First-principles data

[LAK on r²SCAN geometries] amorphous Ga-Zn-O with Ga:Zn = 1:1, Ga atom (bonded to 4 O; 3.11 Å from the defect) at interstitial H (charge -1; as H on metal; nearest metals Zn at 1.6 Å, Ga at 2.6 Å, Zn at 2.6 Å, Zn at 3.0 Å and Ga at 3.1 Å) (remark: such values missed their lab check; a learned potential made the glass; usually not the lowest form at this charge; the sign means little, as η is near 1): C_Q (e²qQ/h) of ⁷¹Ga = 19.4 MHz
[r2SCAN meta-GGA] amorphous Ga2O3 (a-Ga2O3), Ga atom (neighbours O at 1.85, 1.85 and 1.86 Å; H at 1.57 Å; nearest metal Ga at 3.06 Å; 1.57 Å from the defect) at an O vacancy holding one H (charge +1; as H on metal; the missing O was bonded to 4 Ga; nearest metals Ga at 1.8 Å, Ga at 2.1 Å, Ga at 2.2 Å, Ga at 2.3 Å and Ga at 3.4 Å) (remark: such values missed their lab check; a learned potential made the glass): C_Q (e²qQ/h) of ⁷¹Ga = 16.5 MHz, asymmetry parameter of the nuclear quadrupole interaction = 0.76
[LAK on r²SCAN geometries] amorphous InGaZnO4 (a-InGaZnO4), Ga atom (bonded to 4 O; 3.22 Å from the defect) at interstitial H (charge +1; as a hydroxyl; nearest metals Zn at 2.5 Å, Zn at 2.5 Å, In at 2.6 Å, In at 2.8 Å and In at 3.1 Å) (remark: such values missed their lab check; a learned potential made the glass; includes a lasting rearrangement of the glass): C_Q (e²qQ/h) of ⁷¹Ga = 13.3 MHz
[HSE06 on r²SCAN geometries] amorphous In-Ga-Zn-O (In:Ga:Zn = 1:3:2), Ga atom (neighbours O at 1.80, 1.83 and 1.90 Å; H at 1.72 Å; nearest metal Ga at 3.16 Å; 1.72 Å from the defect) at an O vacancy holding one H (charge +1; as H on metal; the missing O was bonded to 2 Ga and 1 Zn; nearest metals Ga at 1.9 Å, Zn at 1.9 Å, Ga at 2.4 Å, Ga at 3.7 Å and Zn at 3.9 Å) (remark: such values missed their lab check; a learned potential made the glass): C_Q (e²qQ/h) of ⁷¹Ga = -18.6 MHz, asymmetry parameter of the nuclear quadrupole interaction = 0.82
[HSE06 on r²SCAN geometries] amorphous In-Ga-Zn-O (In:Ga:Zn = 5:1:3), Ga atom (bonded to 4 O at 1.82 to 1.86 Å), undefected host, quenched structure no. 3 (remark: such values missed their lab check; a learned potential made the glass): C_Q (e²qQ/h) of ⁷¹Ga = -11.7 MHz
[LAK on r²SCAN geometries] amorphous In-Ga-Zn oxide (In:Ga:Zn = 4:2:3), Ga atom (bonded to 5 O; 3.78 Å from the defect) at an O vacancy holding one H (charge +1; as H on metal; the missing O was bonded to 3 In and 1 Zn; nearest metals In at 2.1 Å, In at 2.3 Å, Zn at 2.3 Å, In at 2.4 Å and Zn at 3.2 Å) (remark: such values missed their lab check; a learned potential made the glass; the sign means little, as η is near 1): C_Q (e²qQ/h) of ⁷¹Ga = -7.3 MHz
[r²SCAN with semicore states] amorphous In-Ga-O with In:Ga = 1:1, Ga atom (bonded to 5 O at 1.90 to 1.99 Å), undefected host, quenched structure no. 2 (remark: such values missed their lab check; a learned potential made the glass): C_Q (e²qQ/h) of ⁷¹Ga = 15.1 MHz
[LAK on r²SCAN geometries] amorphous In-Ga-Zn-O (In:Ga:Zn = 1:4:1), Ga atom (bonded to 4 O; 3.25 Å from the defect) at an O vacancy holding two H (charge 0; as two H on metals; the missing O was bonded to 3 Ga; nearest metals Ga at 1.8 Å, Ga at 2.0 Å, Ga at 2.4 Å, Ga at 2.8 Å and Zn at 3.2 Å) (remark: such values missed their lab check; a learned potential made the glass; the sign means little, as η is near 1): C_Q (e²qQ/h) of ⁷¹Ga = -23.2 MHz
[LAK on r²SCAN geometries] amorphous In-Ga-Zn-O (In:Ga:Zn = 1:2:1), Ga atom (bonded to 4 O; 3.38 Å from the defect) at an O vacancy holding two H (charge 0; as two H on metals; the missing O was bonded to 1 In, 2 Ga and 1 Zn; nearest metals Ga at 1.8 Å, Ga at 2.1 Å, In at 2.1 Å, Zn at 2.6 Å and Zn at 3.6 Å) (remark: such values missed their lab check; a learned potential made the glass): C_Q (e²qQ/h) of ⁷¹Ga = -8.0 MHz
[r2SCAN meta-GGA] amorphous In-Ga-Zn-O (In:Ga:Zn = 2:3:1), Ga atom (bonded to 4 O; 3.66 Å from the defect) at interstitial H (charge +1; as a hydroxyl; nearest metals Ga at 2.4 Å, Zn at 2.8 Å, In at 2.8 Å, In at 3.4 Å and In at 3.5 Å) (remark: such values missed their lab check; a learned potential made the glass): C_Q (e²qQ/h) of ⁷¹Ga = 23.6 MHz, asymmetry parameter of the nuclear quadrupole interaction = 0.58
[HSE06 on r²SCAN geometries] amorphous In-Ga-Zn-O (In:Ga:Zn = 2:2:1), Ga atom (bonded to 5 O; 3.36 Å from the defect) at interstitial H (charge -1; as H on metal; nearest metals Zn at 1.6 Å, In at 1.9 Å, In at 3.0 Å, Zn at 3.3 Å and Zn at 3.3 Å) (remark: such values missed their lab check; a learned potential made the glass; usually not the lowest form at this charge; includes a lasting rearrangement of the glass): C_Q (e²qQ/h) of ⁷¹Ga = 14.0 MHz
[r2SCAN meta-GGA] amorphous In-Ga oxide (In:Ga = 1:2), Ga atom (neighbours O at 1.77, 1.78 and 1.82 Å; nearest metal Ga at 3.20 Å; 2.11 Å from the defect) at an O vacancy (charge +2; the missing O was bonded to 2 In and 1 Ga; nearest metals Ga at 2.1 Å, In at 2.4 Å, In at 2.7 Å, Ga at 3.0 Å and Ga at 3.4 Å) (remark: such values missed their lab check; a learned potential made the glass): C_Q (e²qQ/h) of ⁷¹Ga = 61.1 MHz, asymmetry parameter of the nuclear quadrupole interaction = 0.09